Calculated properties

| Formula | Space group | Case | Method | Remark | Isotropic ⁹¹Zr hyperfine coupling a [MHz] |
|---|---|---|---|---|---|
| monoclinic ZrO2 | P21/c | N on O's site next to a vacancy of O, charge 0, spin 1/2, on the O site with 4 Zr at a mean 2.21 Å and the O site with 3 Zr at a mean 2.09 Å, about C1 symmetry, nucleus: Zr with 5 O at 2.06 to 2.29 Å and 1 N at 2.09 Å, 3.48 Å from the atom with the most spin | DD-PBE0 on HSE06 geometries | hardly checked against measurements for such a metal; much of the isotropic part may be the PAW potential's error; the isotropic part is numerically unsure by about 3 MHz; the orbital term is left out, and may be large; the isotropic part lacks core polarization | -10.3 |